Computed values

| formula | space group | system | theory | result |
|---|---|---|---|---|
| ordered In0.5Al0.5P | P-4m2, no. 115 | ε_[110] = -0.5%, uniaxial | GGA-PBE | lattice constant a 4.036 Å; lattice constant c 5.737 Å; density 3.620 g/cm³; mean distance to the nearest neighbour 2.441 Å; shortest distance from P to its first shell of neighbours 2.404 Å; longest distance from P to its first shell of neighbours 2.552 Å |
| ordered AlAs0.5P0.5 | R3m, no. 160 | (11-20) biaxial strain, ε = +1% | SevenNet-0+D3(BJ) (machine-learned potential) | energy relative to the unstrained cell 1.889 meV/atom; mean in-plane stress, positive in tension 1.413 GPa |
| O6Pb2SnTi | P4mm, no. 99 | - | GGA-PBE | volume 13.8 Å³/atom |
| Ba2CuO2Te | P4/mmm, no. 123 | ε_[001] = +1%, uniaxial | GGA-PBE | mean transverse strain -0.148 % |